Simulation summary

| formula | case | theory | remark | mean length of the N atom's bonds to the host (in the second atomic layer) [Å] |
|---|---|---|---|---|
| H-terminated Si(001)-(2×1) slab with both in-plane lattice constants changed by −3.0% | neutral N atom on Si's site, calculated in a cell of 2.22 square nanometers | r²SCAN+rVV10 | includes a rearrangement of the surface; the dopant has lost some of that site's bonds | 1.80 |